According to DFT-r2SCAN, Ca2HfSe4 (space group #122) has a mass density of 5.95 g/cm3, an energy relative to competing phases of 211 meV atom⁻¹ and a crystal binding energy relative to isolated atoms of 4.73 eV/atom.
According to DFT-r2SCAN, VRh (space group #221) has a mass density of 9.17 g/cm3, an energy relative to competing phases of 145 meV atom⁻¹, a crystal binding energy relative to isolated atoms of 5.35 eV/atom and a N(EF) of 1.08 per eV per atom.
At the DFT-r2SCAN level, NaNi2Si2 (space group #139) shows a formation enthalpy of -0.30 eV/atom.
At the DFT-r2SCAN level, SrCo3Ga2 (space group #191) (NM calculation) shows a formation enthalpy of 0.04 eV/atom.
According to DFT-HSE06, sodium hydroxide (space group #160) has a calculated minimum direct energy gap of 5.53 eV.
At the DFT-r2SCAN level, WPO4 (space group #38) shows a mass density of 7.02 g/cm3, an energy relative to competing phases of 221 meV atom⁻¹ and a crystal binding energy relative to isolated atoms of 5.75 eV/atom.
At the DFT-r2SCAN level, Sc4Co7Ge6 (space group #229) shows a net magnetization of 0.00 μB/atom.
According to DFT-r2SCAN, CsNaNiP2 (space group #63) has a mass density of 3.84 g/cm3, an energy relative to competing phases of 6 meV atom⁻¹ and a crystal binding energy relative to isolated atoms of 3.20 eV/atom.
According to DFT-r2SCAN, WMn3B4 (space group Pm) has a net magnetization of 0.90 μB/atom.
At the DFT-r2SCAN level, CuNb2S4 (space group #160) shows a net magnetization of 0.00 μB/atom.
According to DFT-r2SCAN, MnSc2CrO7 (space group #12) has a mass density of 4.63 g/cm3, an energy relative to competing phases of 41 meV atom⁻¹ and a crystal binding energy relative to isolated atoms of 6.02 eV/atom.
According to DFT-PBE, Y2MgAs2 (space group #127) has a calculated energy band gap of 0.00 eV.